Simulation summary

| compound | space group | theory | remark | energy of formation [eV per atom] |
|---|---|---|---|---|
| orthorhombic Ga4PSb3 | Amm2, No. 38 | r2SCAN meta-GGA | doubtful: it includes the strain energy of another functional's geometry | -0.24 |